DFT results

formula  space group  functional  formation energy [eV per atom]
CsLu7S11  Cmce  BLYP  -2.10